DFT results

With DFT-HSE06, we obtain for a random alloy of Y2Mo0.25Ti1.75O7 (Fd-3m) a theoretical bandgap of 1.84 eV. With DFT-HSE06, we obtain for a random alloy of Zn0.625Ni0.375O (P63mc) (remark: The cell didn't keep the structure that is given, since it was strained by 4%, so its values are those of a distorted form) a theoretical bandgap of 1.98 eV.